First-principles data

Mn substituting for Al at the (101)[010] symmetric tilt grain boundary in θ-CuAl2, substituting on the most compressed Al site, one solute atom per 0.92 nm² by r2SCAN meta-GGA (remark: not checked against measurements; a lower structure of the clean boundary exists) => impurity segregation energy with respect to a substitutional lattice site in bulk CuAl₂ (negative if bound) 0.09 eV